(101) surface of α-cristobalite SiO2 with 4.9 fluorine atoms per square nanometer, etch step (*O)2SiF2 + CF2(g) → (*O)SiF2-CF2-*O (CF2 inserting into the Si-O back bond; once the site has reacted with 1 HF), 1.63 nm² slab model by RPBE//r2SCAN+rVV10 (remark: not checked against measurements) → adsorption energy before reaction (negative if bound) 0.09 eV, reaction energy (from the separated reactants to the product) -0.17 eV, reaction energy (from the separated reactants to the product, at the best site found) -0.25 eV
wurtzite-type AlN with indium substituted on 33.3% of the cation sites, (0001)-oriented film at +1% biaxial strain, single Al32In16N48 special quasirandom structure by PBEsol (remark: not checked against measurements) → static permittivity perpendicular to c (at fixed strain) 9.92, static permittivity along c (at fixed strain) 11.40
substitutional fluorine impurity (F_O) in amorphous InGaZnO4 prepared by melt quenching at 270 K/ps, on a fourfold-coordinated O site with Ga (1.90, 2.04 Å) and In (2.12, 2.30 Å) neighbors in the defect-free host by DD-PBE0 (remark: a learned potential made the glass; not checked against measurements; one site in one model) → reaction energy of filling the O vacancy (negative if favourable) (from ½F2, charge 0 when empty and +1 when filled, Fermi level at the conduction band minimum) -4.37 eV, reaction energy of filling the O vacancy (negative if favourable) (from ½F2, charge +2 when empty and +1 when filled, Fermi level at the conduction band minimum) -3.94 eV
Cu (Fm-3m, no. 225), single Cu self-diffusion hop by the vacancy mechanism, hop length 2.53 Å, hop vector (0, 0.5, 0.5) in units of the lattice vectors a, b, c by PBEsol + a wind-force scattering model (remark: the same calculation in r2SCAN missed its lab check) → electron-wind coefficient K, the wind's effective charge times the resistivity (negative if pushed along the electron flow) (current along the jump) -52 μΩ cm
bare, unpassivated (110) RuAl, F atom (bonded to W, and to Al of the surface; F-W 2.18 Å, F-surface Al 1.86 Å; one of 2 alike) of intact adsorbed WF6, at a coverage of 1.00/nm² by RPBE ΔSCF on r2SCAN+rVV10 geometries (remark: not checked against measurements; partly dissociated, with a bond stretched by over 18%; at best metastable, as a reacted form is lower) → core-level F 1s binding-energy shift (relative to F bonded to W in gaseous WF6, after adding the adsorbate-free surface's work function) -4.07 eV
amorphous HfO2 with 6.7 OH per 100 Å² of surface, reaction [C2H3O2]* + Ru(tmm)(CO)3 → [C2H3O2]Ru(tmm)(CO)2* + CO (Ru(tmm)(CO)3 = tricarbonyl(trimethylenemethane)ruthenium) at a full inhibitor layer of acetic acid (bound by AcOH + OH* → C2H3O2* + H2O; 6.7 per nm²), lateral cell area 1.19 nm², under 10 Pa of gas by transition-state theory on HSE06-D3(BJ)//r2SCAN+rVV10 (remark: not checked against measurements; an unconfirmed saddle; one patch of a glass that a learned potential made; with estimated vibrations) → Arrhenius activation energy of the reaction from the adsorbed state (250 °C) 1.95 eV, log10 of the rate constant of the reaction from the adsorbed state in s⁻¹ (250 °C) -5.6, log10 of the reverse rate constant in s⁻¹ (250 °C) 5.0, log10 of the reaction probability per collision (250 °C) -18.0
amorphous In-Ga-Zn oxide (In:Ga:Zn = 1:1:4), O atom (neighbours Zn at 1.89 Å (which has 3 O), Zn at 1.95 Å (4 O), Zn at 1.99 Å (4 O), Zn at 2.19 Å (4 O); 2.89 Å from the defect) at an O vacancy holding one H (charge 0; as H on metal; the missing O was bonded to 4 Zn; nearest metals Zn at 1.5 Å, Zn at 2.3 Å, Zn at 2.9 Å, Zn at 3.1 Å and Zn at 3.2 Å) by LAK on r2SCAN geometries (remark: not checked against measurements; a learned potential made the glass; it may ionize in a larger cell; this form is never the stable one in HSE06) → isotropic ¹⁷O hyperfine coupling -47.0 MHz, principal ¹⁷O hyperfine value (smallest in size) -38.9 MHz, principal ¹⁷O hyperfine value (middle in size) -39.4 MHz, principal ¹⁷O hyperfine value (largest in size) -62.9 MHz
the gas-phase dissociation SiCl3(OiPr) → SiCl2(OiPr) + Cl by B2GP-PLYP-D3(BJ)//ωB97X-D3(BJ) (remark: not checked against measurements) → bond dissociation energy at 0 K 4.75 eV
gaseous ZrCp, name: (cyclopentadienyl)zirconium by ωB97X-D3(BJ) (remark: a ground state's spin is unsure) → Hirshfeld charge on the Zr atom 0.22 e, Hirshfeld charge on the cyclopentadienyl ligand -0.22 e, Hirshfeld spin population on the Zr atom 2.57, Hirshfeld spin population on the cyclopentadienyl ligand 0.43
amorphous In-Ga-Zn oxide (In:Ga:Zn = 4:2:3), O atom (bonded to 1 In, 1 Ga and 2 Zn; 3.92 Å from the defect) at an O vacancy (charge +2; the missing O was bonded to 1 Ga and 2 Zn; nearest metals Zn at 2.0 Å, Ga at 2.1 Å, Zn at 2.3 Å, In at 3.5 Å and Ga at 3.6 Å) by r2SCAN (remark: not checked against measurements; a learned potential made the glass; without the cell's charged background, about 0.2 eV higher per unit of positive charge; with the core hole its sign may differ) → initial-state O 1s binding-energy shift (relative to its element's mean in the defect-free film) 0.22 eV, initial-state O 1s binding-energy shift (relative to the same atom without the defect) 0.12 eV
pristine (100) surface of TiN, reaction [C2H6N]* + MoCp2H2 → H* + [C2H6N]MoH(C5H5)2 (MoCp2H2 = bis(cyclopentadienyl)dihydridomolybdenum) at a full inhibitor layer of bis(dimethylamino)dimethylsilane (bound by SiMe2(NMe2)2 → SiC4H12N* + C2H6N*; 1.1 per nm²), lateral cell area 1.78 nm², under 10 Pa of gas by transition-state theory on optB88-vdW//r2SCAN+rVV10 (remark: not checked against measurements; from a constrained structure, not a true saddle; its electronic state is in doubt; the true top may be higher; with estimated vibrations) → log10 of the rate constant of the reaction from the adsorbed state in s⁻¹ (250 °C) -14.6
hydroxylated monoclinic ZrO2(-111) surface (4.5 bridging OH/nm²), Si atom (bonded to 3 C and Cl) of intact adsorbed SiMe3Cl, at a coverage of 0.75/nm² by r2SCAN+rVV10 (remark: at best metastable, as a reacted form is lower) → shortest bond length Si-C 1.85 Å, longest bond length Si-C 1.86 Å, bond length Si-Cl 2.10 Å, height above the adsorbate-free surface's top heavy atom 2.7 Å
Zr-Sn compound Zr5Sn3 (P6_3/mcm, no. 193), r2SCAN-optimized geometry by r2SCAN → mean Fermi velocity 3.58 ×10⁵ m/s
c-BN, Co_B defect by DD-RSH-CAM (remark: less sure for a partly filled d or f shell; a charge may not be stable; this method missed its lab check) → transition level above valence band (+2/+1) 0.07 eV, transition level below conduction band (+2/+1) 6.47 eV
gaseous Mn(iPr-amd), name: (N,N'-diisopropylacetamidinato)manganese by binary-encounter-Bethe (BEB) theory on Hartree-Fock orbitals with an ωB97M-V threshold (remark: not checked against measurements; Hartree-Fock's electronic state may differ from DFT's) → total electron-impact ionization cross section at 50 eV 25.6 Å², total electron-impact ionization cross section at 70 eV 27.3 Å², total electron-impact ionization cross section at 100 eV 26.8 Å², total electron-impact ionization cross section at 200 eV 21.6 Å², total electron-impact ionization cross section at 500 eV 12.9 Å², total electron-impact ionization cross section at 1000 eV 7.88 Å²
gaseous YS⁻, singlet, anion of: yttrium monosulfide by ωB97X-D3(BJ) → zero-point energy 0.029 eV, harmonic wavenumber 474 cm-1
elementary step CH2NH2* + * → CH2NH* + H* on TaSi2(10-12) with Si termination by harmonic transition-state theory on rev-vdW-DF2 (remark: this method missed its lab check on barriers) → log10 of the forward rate constant in s⁻¹ (200 °C) 2.2, log10 of the forward rate constant in s⁻¹ (300 °C) 4.1, log10 of the forward rate constant in s⁻¹ (400 °C) 5.5
gaseous W(CO)4(N2), name: tetracarbonyl(dinitrogen)tungsten by PBE0-D3(BJ)//ωB97X-D3(BJ) (remark: not checked against measurements) → vertical ionization energy 8.23 eV, adiabatic ionization energy 8.16 eV, vertical electron affinity 1.87 eV, adiabatic electron affinity 2.11 eV, anion vertical detachment energy 2.22 eV
stepped 4H-SiC(000-1) surface with bilayer steps, H-terminated except at the reaction site, reaction SiCl2(g) + CH3* → CH2(SiHCl2)* (insertion in a surface bond) at a surface Si atom at a step's edge, H bonded to a neighbouring Si, A = 2.62 nm² per cell by transition-state theory on RPBE//r2SCAN+rVV10 (remark: not checked against measurements) → log10 of the rate of crossing the barrier in s⁻¹ (from the gas at 1 Torr, per free site, 1100 °C) -5.6, log10 of the rate of crossing the barrier in s⁻¹ (from the gas at 1 Torr, per free site, 1350 °C) -4.4, log10 of the rate of crossing the barrier in s⁻¹ (from the gas at 1 Torr, per free site, 1600 °C) -3.5
gas-phase dissociative electron attachment e⁻ + SiH(NHtBu)2 → Si(NHtBu)2 + H⁻ by B2GP-PLYP-D3(BJ)//ωB97X-D3(BJ) (remark: not checked against measurements) → thermochemical threshold energy at 0 K 1.18 eV
β-Si3N4(0001) with 6.0 NH2 and 6.0 NH per nm², Hf atom (in C9H24HfN3; bonded to 3 N, and to 2 N of the surface) of the adsorbed product of the step N-H* + Hf(NEtMe)4 → N-Hf(NEtMe)3* + HNEtMe, coverage 0.67 per nm² by PBEsol ΔSCF on r2SCAN+rVV10 geometries (remark: not checked against measurements; the product may have lower forms; less sure for a transition metal in a compound) → core-level Hf 4f7/2 binding-energy shift (relative to Hf bonded to 4 N in gaseous Hf(NEtMe)4) -0.92 eV
first intermediate in the aqueous cleavage of the Si-N bond of Si(OH)3-N(SiH3)2 (a cluster model of silicon nitride) by water (helped by ethylenediamine), 3 further explicit waters, etchant at 1 mol/L, associative path; at this point: adduct by ωB97M-V/SMD//B3LYP-D4 → Si-N Wiberg bond order (bond to the leaving group) 0.67, intrinsic atomic orbital charge on the central Si 1.81 e, intrinsic atomic orbital charge on the leaving N -1.32 e
splitting in aqueous solution, by the F⁻ anion with the NH4⁺ cation, of the Si–N bond in the Si(NH2)3-N(SiH3)2 cluster used to model silicon nitride, extra explicit H2O: 3, etchant: 1 mol/L, preassociated, mechanism: associative by ωB97M-V/C-PCM//B3LYP-D4 (remark: this method missed its lab check; probably overstates the barrier, as another protonated group would leave first; ωB97M-V's Si-N barriers are far below those from measured etch rates) → Gibbs energy barrier at 25 °C (largest rise from the reactants or any minimum reached first) 71.3 kJ/mol, log10 of the Eyring rate per bond in s⁻¹ (25 °C, 1 mol/L of preassociated etchant) 0.3
gas-phase reaction HF + cyclo[CH2SiH2CH2SiH2] → CH3SiH2CH2SiH2F, second reactant: a molecular model of a carbosilane ring of two Si; surface modeled: a low-k organosilicate by PW6B95-D3(BJ)//ωB97X-D3(BJ) (remark: not checked against measurements) → activation enthalpy at 298 K (from separated reactants, singlet path) 94.4 kJ/mol
H adsorbed on the Al/Ni-terminated (110) surface of NiAl with 10.7 preadsorbed O atoms per nm², lateral cell area: 0.94 nm² by rev-vdW-DF2 (remark: the surface itself rearranges) → net Bader charge on the adsorbate -0.43 e, work function change on adsorption 0.08 eV, highest harmonic wavenumber of the adsorbate 1338 cm-1
dissociation of adsorbed CCCC into 2 adsorbed C2 on the Al/Sc-terminated Al3Sc(111) surface by harmonic transition-state theory on optB88-vdW//rev-vdW-DF2 (remark: the same calculation in rev-vdW-DF2 missed its lab check on barriers) → log10 of the forward rate constant in s⁻¹ (200 °C) 4.6, log10 of the forward rate constant in s⁻¹ (300 °C) 6.1, log10 of the forward rate constant in s⁻¹ (400 °C) 7.1
In at the Σ3 (111)[1-10] symmetric tilt grain boundary in bcc Mo, substituting on the most open Mo site, one solute atom per 0.69 nm² by r2SCAN (remark: this method missed its lab check) → segregation energy from a substitutional site in bulk Mo (negative if bound) -1.17 eV
W(110) (clean surface), reaction MoCp2H2 → MoH(C5H5)2* + H* (MoCp2H2 = bis(cyclopentadienyl)dihydridomolybdenum), slab cell with a surface area of 1.13 nm² by rev-vdW-DF2//r2SCAN+rVV10 (remark: r2SCAN+rVV10 missed its lab check on barriers) → transition-state energy (relative to the separated reactants) -4.47 eV
one Ti atom on free-standing monolayer 1H-MoS2 with two neighbouring S vacancies in the upper face, at its deepest site by r2SCAN+rVV10 → height above the sheet's mid-plane 1.92 Å, Bader charge of Ti 1.35 e, Hirshfeld moment of Ti 0.05 μB, net spin moment 0 μB, shortest Ti-S distance 2.35 Å, shortest Ti-Mo distance 2.54 Å
wurtzite AlN (P6_3mc, no. 186), Co_Al defect, 1×10^20 uncharged defects per cm³, each with 4 unpaired electrons by r2SCAN + T-matrix and Boltzmann transport (remark: this method missed its lab check; leaves out scattering by the defect's spin or reorientation) → mean phonon-defect scattering rate from the force-constant change alone (2 THz) 0.11 ns⁻¹, mean phonon-defect scattering rate from the force-constant change alone (3 THz) 0.56 ns⁻¹, mean phonon-defect scattering rate from the force-constant change alone (4 THz) 1.8 ns⁻¹, mean phonon-defect scattering rate from the force-constant change alone (6 THz) 35 ns⁻¹, mean phonon-defect scattering rate from the force-constant change alone (8 THz) 56 ns⁻¹, mean phonon-defect scattering rate from the force-constant change alone (12 THz) 42 ns⁻¹
the gas-phase ligand exchange Cu(P(CH3)3)(acac) + AlH3 → CuH(P(CH3)3) + AlH2(acac), acac: acetylacetonate by r2SCAN-D4//ωB97X-D3(BJ) (remark: not checked against measurements) → reaction enthalpy at 298 K -134.6 kJ/mol
diamond cubic Si (Fd-3m, no. 227), Mn_i defect, charge +2, spin 5/2, about Td symmetry, nucleus: Si with 4 Si at 2.35 to 2.36 Å, 5.96 Å from the atom with the most spin, mean of 12 alike by DD-PBE0 on HSE06 geometries (remark: the isotropic part lacks core polarization) → isotropic ²⁹Si hyperfine coupling a -0.43 MHz, axial ²⁹Si hyperfine coupling b (A∥ = a + 2b) -0.23 MHz